Formula & Symmetry & lab value & Method & Result \\
\hline
rucklidgeite (PbBi2Te4) & R-3m & density 7.92 g/cm³ (trigonal) & r²SCAN+rVV10 & ρ 7.75 g/cm³; decomposition energy (negative if stable) -2 meV/atom; crystal binding energy relative to isolated atoms 2.91 eV/atom \\
covellite CuS & - & density 4.6 g/cm³ (covellite), cohesive energy 670.2 kJ/mol (298 K) & r²SCAN+rVV10 & ρ 4.80 g/cm³; decomposition energy (negative if stable) 8 meV/atom; crystal binding energy relative to isolated atoms 3.89 eV/atom; density of states at the Fermi energy 0.27 per eV per atom \\
Ag2NiO2 & C2/m & - & r2SCAN meta-GGA & ρ 8.53 g/cm³; decomposition energy (negative if stable) 34 meV/atom; crystal binding energy relative to isolated atoms 3.82 eV/atom; density of states at the Fermi energy 0.32 per eV per atom \\
Ge2Te3 & R-3m & - & vdW-DF-cx & ρ 6.60 g/cm³; decomposition energy (negative if stable) 37 meV/atom; density of states at the Fermi energy 0.55 per eV per atom \\
Ni5Zn3 & Cmmm & - & r2SCAN meta-GGA & ρ 9.00 g/cm³; decomposition energy (negative if stable) 29 meV/atom; crystal binding energy relative to isolated atoms 3.60 eV/atom; density of states at the Fermi energy 0.66 per eV per atom \\
Mn2GaO2(BO3) & Pbam & - & r²SCAN+U & ρ 4.90 g/cm³ \\
Li6MgNi7O16 & P-1 & - & r2SCAN meta-GGA & ρ 4.58 g/cm³; decomposition energy (negative if stable) 36 meV/atom; crystal binding energy relative to isolated atoms 4.51 eV/atom \\
Ti2CrPd & Fm-3m & - & r2SCAN meta-GGA & ρ 7.28 g/cm³; decomposition energy (negative if stable) 158 meV/atom; crystal binding energy relative to isolated atoms 4.42 eV/atom; density of states at the Fermi energy 0.43 per eV per atom \\